compound	space group	case	method	remark	result
reaction CHCHC* → CHC* + CH* on Ni-terminated δ-Ni2Si(100) (axes b < a < c) precovered with 15.3 Si per nm²	-	lateral cell area: 1.05 nm²	rev-vdW-DF2	the surface itself rearranges	d(C–C) at the saddle point for the bond being cleaved 2.28 Å; ν_imag of the transition state (magnitude, slab frozen) 260 cm-1; Q_ads^TS (Bader, net) -3.17 e; ZPE correction to the forward barrier -0.10 eV
interstitial C near the interface of SiO2 on the polar faces of 4H-SiC (model 3)	-	0.6 Å into the amorphous SiO2 from interface 2, the C face, (000-1), of 4H-SiC against SiO2, bonded to 1 C + 1 O at charge +2, bonded to 1 C + 1 H + 1 O + 1 Si at charge -2	TASK	one site in one model; shallow levels aren't counted; includes a wider rearrangement of the stack	favoured charge state with the Fermi energy at the 4H-SiC VBM 2 e; thermodynamically stable charge state with the Fermi level at the 4H-SiC CBM 0.00 e
heterobilayer of ZrSSe over GaSe, AbbA CbA stacked, with the ZrSSe layer's S, Zr and Se planes in that order going up	-	stacking listed bottom to top, anions in uppercase, layers strained to a common in-plane lattice constant	rev-vdW-DF2	not checked against measurements; sensitive to the choice of valence shells	sliding energy relative to the AbbA BaC registry -16.80 meV per unit cell; vertical separation between the closest atomic planes of neighboring layers 3.039 Å
amorphous Ga-Zn-O with Ga:Zn = 5:1	-	O atom (bonded to 3 Ga; 4.00 Å from the defect) at an O vacancy with one H 3.9 Å away (charge +1; as H on metal; the missing O was bonded to 3 Ga; the metals nearest to the vacant site are Ga at 1.8 Å, Ga at 2.1 Å, Ga at 2.4 Å, Ga at 2.9 Å and Ga at 3.2 Å)	DFT-r2SCAN	not checked against measurements; a learned potential made the glass; without the cell's charged background, about 0.2 eV higher per unit of positive charge; with the core hole its sign may differ	initial-state O 1s binding energy relative to the average for oxygen in the defect-free film -0.15 eV; defect-induced initial-state shift in the O 1s binding energy of the same atom 0.06 eV
MgO	Fm-3m	F on O's site next to Ga on Mg's site, charge +1, spin 1/2, about C4v symmetry, nucleus: O with 6 Mg at 2.07 to 2.14 Å, 3.67 Å from the atom with the most spin, mean of 4 alike	r2SCAN on HSE06 geometries	this charge is never the stable one; in a test radical the isotropic part was over 25% off the all-electron value	¹⁷O Fermi contact term -4.31 MHz; anisotropic ¹⁷O hyperfine coupling constant b (A∥ = a + 2b) -0.52 MHz
gaseous TaCl3(OiPr)	-	name: trichloro(isopropoxo)tantalum	G0W0@ωB97X-D3(BJ)//ωB97X-D3(BJ)	not checked against measurements	binding energy of occupied level 13, counted from the highest, with levels of like energy grouped 14.5 eV; binding energy of occupied level 14, counted from the highest, with levels of like energy grouped 14.5 eV; binding energy of occupied level 15, counted from the highest, with levels of like energy grouped 15.7 eV; binding energy of occupied level 16, counted from the highest, with levels of like energy grouped 16.4 eV; binding energy of occupied level 17, counted from the highest, with levels of like energy grouped 17.2 eV; binding energy of occupied level 18, counted from the highest, with levels of like energy grouped 20.2 eV
rutile (TiO2)	-	Ag dopant on a Ti site, charge 0, spin 1/2, about D2h symmetry, nucleus: Ag with 6 O at 2.00 to 2.09 Å, part of the defect and with the most spin	r2SCAN on HSE06 geometries	transition-metal guests' couplings missed their lab check; this charge is never the stable one; the orbital term is left out, and may be large	b(¹⁰⁷Ag) (A∥ = a + 2b) -24.0 MHz
amorphous In-Zn-O with In:Zn = 1:5	-	O atom (of a hydroxyl; neighbours Zn at 1.94 Å (which has 4 O), Zn at 2.03 Å (4 O), Zn at 2.26 Å (4 O); H at 0.983 Å; 0.98 Å from the defect) at interstitial H (charge +1; as a hydroxyl; nearest metals Zn at 2.2 Å, Zn at 2.4 Å, Zn at 2.4 Å, Zn at 2.7 Å and In at 2.7 Å)	r2SCAN with a full core hole	such values missed their lab check; a learned potential made the glass; includes a lasting rearrangement of the glass	O K-edge absorption onset shift relative to the same atom without the defect 1.46 eV; O K-edge XAS centroid shift vs. the same atom in the defect-free structure 0.85 eV